Calculated properties

* InGa<sub>3</sub>AsSb<sub>3</sub>(010) slab (space group Cm, No. 8), 5.5 Å film: r²SCAN average DOS within approximately ±0.2 eV of the Fermi level 0.314 states/eV per atom
* Co<sub>2</sub>GaGe<sub>2</sub>(0001) slab (space group P-3m1, No. 164), 4.7 Å film: rMS-RPBEl average DOS within approximately ±0.2 eV of the Fermi level 0.704 states/eV per atom
* MgPtAgGa(110) slab (space group F-43m, No. 216), 8.9 Å film: HSE06 average DOS within approximately ±0.2 eV of the Fermi level 0.314 states/eV per atom
* NiPo(10-10) slab (space group P6<sub>3</sub>/mmc, No. 194), 3.6 Å film: LDA average DOS within approximately ±0.2 eV of the Fermi level 0.809 states/eV per atom
* CoPt2Ni2Si4 (space group P3m1), (11-20) surface, 3.9 Å film: vdW-DF2 average DOS within approximately ±0.2 eV of the Fermi level 0.769 states/eV per atom
* Hf<sub>4</sub>Pd(110) slab (space group I4/mmm, No. 139), 9.0 Å film: LDA average DOS within approximately ±0.2 eV of the Fermi level 1.086 states/eV per atom
* La3GeS2 (space group Immm), (001) surface, 6.3 Å film: rMS-RPBEl average DOS within approximately ±0.2 eV of the Fermi level 0.464 states/eV per atom
* Zr<sub>3</sub>S<sub>3</sub>Se<sub>2</sub>Te (space group Cm, No. 8): LDA average DOS within approximately ±0.2 eV of the Fermi level 0.117 states/eV per atom
* Nb<sub>3</sub>Pd<sub>2</sub>(101) slab (space group I4/mmm, No. 139), 8.3 Å film: optB88-vdW average DOS within approximately ±0.2 eV of the Fermi level 1.035 states/eV per atom
* Sc<sub>5</sub>AsSe<sub>4</sub>(100) slab (space group Immm, No. 71), 5.7 Å film: rev-vdW-DF2 average DOS within approximately ±0.2 eV of the Fermi level 0.546 states/eV per atom
* ordered Ta<sub>1.5</sub>Nb<sub>0.5</sub>Mn, (110)-cut slab, about 9 Å thick ({110} on the underlying cubic axes): HSE06 average DOS within approximately ±0.2 eV of the Fermi level 0.741 states/eV per atom
* HfZrBi (space group I4mm, No. 107): TM average DOS within approximately ±0.2 eV of the Fermi level 0.912 states/eV per atom, average band velocity magnitude at E<sub>F</sub> 2.782 10⁵ m/s
* Mg<sub>2</sub>AuAg(110) slab (space group Fm-3m, No. 225), 11.5 Å film: HSEsol average DOS within approximately ±0.2 eV of the Fermi level 0.317 states/eV per atom
* PtPd<sub>3</sub> (space group I4/mmm, No. 139): HSE06 average DOS within approximately ±0.2 eV of the Fermi level 1.368 states/eV per atom, average band velocity magnitude at E<sub>F</sub> 3.484 10⁵ m/s
* HfAuN, (010)-cut slab, about 10 Å thick (on the ordered crystal's own axes), with Hg for the outermost Au: TM average DOS within approximately ±0.2 eV of the Fermi level 0.208 states/eV per atom
* Sr<sub>2</sub>Mg<sub>6</sub>Sn<sub>3</sub>(10-10) slab (space group P-62m, No. 189), 22.4 Å film: r²SCAN average DOS within approximately ±0.2 eV of the Fermi level 0.266 states/eV per atom
* Y2RhZn6 (space group P-3m1): r²SCAN average DOS within approximately ±0.2 eV of the Fermi level 0.554 states/eV per atom
* RuPtNi<sub>2</sub>Al<sub>4</sub>(110) slab (space group P4mm, No. 99), 8.5 Å film: HSE06 average DOS within approximately ±0.2 eV of the Fermi level 0.247 states/eV per atom
* V<sub>2</sub>Al<sub>3</sub>, (100)-cut slab, about 9 Å thick ({310} on the underlying cubic axes), with Ga for the outermost Al: HSE06 average DOS within approximately ±0.2 eV of the Fermi level 0.494 states/eV per atom
* Mn<sub>8</sub>Co (space group I4/mmm, No. 139): r²SCAN (remark: not the ground state; doubtful) average DOS within approximately ±0.2 eV of the Fermi level 1.469 states/eV per atom, shear modulus (VRH average) 130.6 GPa, Young's modulus (Voigt–Reuss–Hill average) 343.4 GPa, elastic modulus C<sub>11</sub> 523.2 GPa, elastic modulus C<sub>12</sub> 141.1 GPa, elastic modulus C<sub>13</sub> 260.4 GPa
* Zr<sub>6</sub>Zn<sub>5</sub>In(001) slab (space group Immm, No. 71), 19.6 Å film: PBEsol average DOS within approximately ±0.2 eV of the Fermi level 0.844 states/eV per atom
* Ti<sub>2</sub>Se<sub>3</sub> (space group P2<sub>1</sub>/m, No. 11): r²SCAN average DOS within approximately ±0.2 eV of the Fermi level 0.417 states/eV per atom
* AuIn<sub>8</sub>Bi<sub>2</sub>, (100)-cut slab, about 8 Å thick (on the ordered crystal's own axes), with Sn for the outermost In: HSE06 (remark: doubtful) average DOS within approximately ±0.2 eV of the Fermi level 0.614 states/eV per atom
* Ca<sub>3</sub>PdIn<sub>3</sub>Sn<sub>2</sub>(10-10) slab (space group P-62m, No. 189), 13.1 Å film: r²SCAN+D3(BJ)-ATM (remark: doubtful) average DOS within approximately ±0.2 eV of the Fermi level 0.476 states/eV per atom